Computed values

| crystal | case | functional | remark | result |
|---|---|---|---|---|
| otherwise hydrogen-terminated Si(110) surface | reaction Si2Cl6(g) → Si2Cl5* + Cl* (dissociative adsorption) at two bonded surface atoms (bare Si and bare Si), 1.25 nm² supercell | transition-state theory on rev-vdW-DF2//r2SCAN+rVV10 | r2SCAN+rVV10 missed its lab check on barriers | common logarithm of the reaction rate in s⁻¹ per open site under 1 Torr of reactant gas at 400 °C 1.0; common logarithm of the reaction rate in s⁻¹ per open site under 1 Torr of reactant gas at 600 °C 0.8; common logarithm of the reaction rate in s⁻¹ per open site under 1 Torr of reactant gas at 800 °C 0.8; common logarithm of the reaction rate in s⁻¹ per open site under 1 Torr of reactant gas at 1000 °C 0.8; lg(k/s⁻¹) for passage over the barrier from the adsorbed state at 400 °C 10.0; lg(k/s⁻¹) for passage over the barrier from the adsorbed state at 600 °C 10.4 |
| α-cristobalite SiO2(101) with 4.9 single silanols per nm² | reaction O-H* + SiH3(NMe2) → O-SiH3* + HNMe2 (first ligand exchange), 1.63 nm² cell | transition-state theory on RPBE//r2SCAN+rVV10 | r2SCAN+rVV10 missed its lab check on barriers | common logarithm of the reaction rate in s⁻¹ per open site under 1 Torr of reactant gas at 100 °C -7.1; common logarithm of the reaction rate in s⁻¹ per open site under 1 Torr of reactant gas at 200 °C -5.7; common logarithm of the reaction rate in s⁻¹ per open site under 1 Torr of reactant gas at 300 °C -4.7; common logarithm of the reaction rate in s⁻¹ per open site under 1 Torr of reactant gas at 400 °C -4.0; lg(k/s⁻¹) for passage over the barrier from the adsorbed state at 100 °C 3.0; lg(k/s⁻¹) for passage over the barrier from the adsorbed state at 200 °C 4.8 |
| Si₀.₅Ge₀.₅(100)(2×1) with two H per dimer (one on each atom) | etch step (*Ge)2(*SiH)Ge(OH) + H2O(g) → (*Ge)(*SiH)Ge(OH)2 + *GeH (H2O breaking the Ge-Ge back bond), 1.22 nm² surface cell | transition-state theory on RPBE//r2SCAN+rVV10 | r2SCAN+rVV10 missed its lab check on barriers; one random arrangement of the alloy | log10 of the elementary-step rate per free surface site in s⁻¹ from the gas at p = 1 Torr and T = 25 °C -23.9; log10 of the elementary-step rate per free surface site in s⁻¹ from the gas at p = 1 Torr and T = 250 °C -13.0; log10 of the elementary-step rate per free surface site in s⁻¹ from the gas at p = 1 Torr and T = 600 °C -7.0 |